Calculated properties

r2SCAN+rVV10//rev-vdW-DF2 predicts that the step in which adsorbed TaF5 and adsorbed AlH3 react to give adsorbed AlH3F and adsorbed TaF4 on Al-terminated Al3Ta(110) (remark: the same calculation in rev-vdW-DF2 missed its lab check) has an activation barrier from the separately adsorbed reactants of 0.48 eV.
PBEsol on HSE06 geometries predicts that Al on Si's site next to F on O's site in alpha-quartz SiO2 (P3221) (charge -1, spin 1/2, about C1 symmetry, nucleus: Si with 3 O at 1.63 to 1.65 Å, with the most spin) (remark: this charge is never the stable one) has a net spin on the atom (in its Voronoi cell) of 0.513 electrons.